formula, space group, theory, result
InCu5P, #123, PET-OMat-S (machine-learned potential), second-order elastic constant C44 34.57 GPa; Hill-averaged Poisson ratio 0.351; v_L (polycrystal) 4.510 km s⁻¹; polycrystalline transverse sound velocity 2.162 km s⁻¹; elastic-constant Debye temperature T_D 299.9 K
Al6P2AsSb3, #156, PET-OMat-S (machine-learned potential), second-order elastic constant C44 29.19 GPa; Hill-averaged Poisson ratio 0.269; Vickers hardness (empirical model) 4.889 GPa; v_L (polycrystal) 5.357 km s⁻¹; polycrystalline transverse sound velocity 3.014 km s⁻¹; elastic-constant Debye temperature T_D 337.9 K
Al2BeSiP4, #121, PET-OMat-S (machine-learned potential), second-order elastic constant C44 72.06 GPa; Hill-averaged Poisson ratio 0.227; v_L (polycrystal) 8.244 km s⁻¹; polycrystalline transverse sound velocity 4.897 km s⁻¹; elastic-constant Debye temperature T_D 606.4 K
CdRu2Sc3, #123, PBEsol, second-order elastic constant C44 48.92 GPa; Hill-averaged Poisson ratio 0.310; v_L (polycrystal) 4.986 km s⁻¹; polycrystalline transverse sound velocity 2.616 km s⁻¹; elastic-constant Debye temperature T_D 334.4 K
In2CuLiSe4, #121, PBE0-1/3, second-order elastic constant C44 27.02 GPa; highest Γ-point phonon frequency of the simulation cell 354.9 cm⁻¹; Hill-averaged Poisson ratio 0.311; v_L (polycrystal) 3.826 km s⁻¹; polycrystalline transverse sound velocity 2.003 km s⁻¹; elastic-constant Debye temperature T_D 227.5 K
Au2MoNb2, #139, MACE-MPA-0 (machine-learned potential), second-order elastic constant C44 63.06 GPa; Hill-averaged Poisson ratio 0.341; v_L (polycrystal) 4.246 km s⁻¹; polycrystalline transverse sound velocity 2.087 km s⁻¹; elastic-constant Debye temperature T_D 269.3 K
ordered In0.5Al0.5BN2, #121, PET-OMAD-S (machine-learned potential), second-order elastic constant C44 156.1 GPa; Hill-averaged Poisson ratio 0.246; Vickers hardness (empirical model) 21.41 GPa; v_L (polycrystal) 9.100 km s⁻¹; polycrystalline transverse sound velocity 5.284 km s⁻¹; elastic-constant Debye temperature T_D 840.2 K
Ba2Bi2O5, P4/mmm, PBEsol, second-order elastic constant C44 20.24 GPa; Hill-averaged Poisson ratio 0.293; v_L (polycrystal) 4.191 km s⁻¹; polycrystalline transverse sound velocity 2.266 km s⁻¹; elastic-constant Debye temperature T_D 288.5 K